Calculated properties

With GGA-PBEsol, we obtain for the (110) surface of Y2Ni3 in Cmce (6.6 Å film) a surface energy σ of 1.69 J/m².

Calculations on CoFe₅MnNi₅ in P4mm, no. 99 with LDA yield a mean density of states in a window of roughly ±0.4 eV centred on EF of 1.145 states/eV per atom, a spin polarization near the Fermi level of -3.98 % and a largest on-site spin moment of 2.359 μB.